Compound	Symmetry	Case	Method	Result
S3 Se1 V1 W1	P3m1, #156	Bi at the Se position (Bi_Se), 1/4 substitution	r²SCAN+rVV10	highest spin magnetic moment among all atomic sites 0.708 μ_B
Ga$_4$In$_2$SeS$_5$	-	Ga-site Ge (site 1 of 4) in a sheet, substituted fraction x = 1/12	DFT (PBE)	work function Φ 4.74 eV